With r²SCAN, we obtain for Ba2H3Br (space group P-3m1) a static k value of 11.

Calculations on intermetallic NbIn₃ (space group I4/mmm) with GGA-PBEsol yield an elastic modulus C13 of 52.76 GPa, an elastic modulus C33 of 193.6 GPa, an elastic modulus C44 of 56.36 GPa, a ν_VRH of 0.255, a polycrystalline longitudinal elastic wave velocity vl of 4.575 km/s and a shear sound speed (polycrystalline) of 2.625 km/s.

With mBEEF, we obtain for Ta2Ti3Ni (space group R-3m) an electronic DOS in a window of about ±0.2 eV centered on the Fermi energy of 1.004 states/eV per atom.

Calculations on MoTaNb₂C₂ (molybdenum tantalum niobium carbide) (space group P3m1) with r2SCAN+rVV10 yield an atomic volume of 14 Å³ per atom.

Calculations on NaLi3Sn2O6 (space group P1) with DFT-LDA yield an E_f of -2.0 eV atom⁻¹.

Calculations on TaSi₂C₃ (space group I4̄m2) with SCAN yield a computed energy band gap of 0.0 eV.

With optB86b-vdW, we obtain for intermetallic Rh₂Co₄AlGa₅ (space group I4/mmm) a computed energy band gap of 0.0 eV.

With r²SCAN, we obtain for Na₂ScO₆I (space group R3̄) an E_f of -1.8 eV atom⁻¹.

Calculations on InGaPAs (space group Pmm2) (-1.2% uniaxial strain along [001]) with vdW-DF-C09 yield an atomic volume of 25 Å³ per atom.

Calculations on NaRbO2 (space group Imm2) with DFT-LDA yield an electron effective mass of 0.67 m₀.

With r²SCAN, we obtain for SrCa3Ge4 (space group Cm) an a-axis length of 9.241 angstrom, a length of lattice vector b of 8.110 angstrom, a lattice parameter c of 5.955 angstrom, a crystal density of 4.024 g/cc, a ⟨dNN⟩ of 2.862 angstrom and an angle β between the conventional lattice vectors a and c of 112.8 deg.

Calculations on YAuS2 (space group R-3m) with evGW0@PBEsol yield a computed energy band gap of 3.0 eV.